compound & space group & system & functional & remark & computed widest gap near the Fermi level [eV] \\
\hline
MgZnSi2O6 & R3 & V substituting for Si (site 1 of 2), 7.14% V & HSE03 & doubtful & 2.988 \\